First-principles data

* methylated a-SiO$_{2}$ representing SiOCH, with surface densities of 2.8 nm⁻² for Si-CH$_{3}$ and 1.4 nm⁻² for OH, bis(cyclopentadienyl)nickel adsorbed, surface cell area 1.45 nm²: r2SCAN+rVV10 (remark: one patch of a glass that a learned potential made; the slab may have a lower form) adsorption-induced change in cell dipole moment, positive with the positive end outward 0.05 e Å, zero-point vibrational energy correction to E$_{ads}$ 0.03 eV, harmonic adsorption entropy at 250 °C and 1 bar -160 J/(mol K)